Simulation summary

PBEsol-1/2 on Cl 3p and Tl 6s run on Zn7HgTl24Cl40 (I-4m2), shells: Cl 3p Tl 6s finished: band gap in PBEsol-1/2 on Cl 3p and Tl 6s = 3.51 eV